[LDA] tetragonal RhAl₃(110) surface (#123), 8.1 Å film (remark: doubtful: it includes the strain energy of another functional's geometry): specific surface energy = 1.7 J m⁻²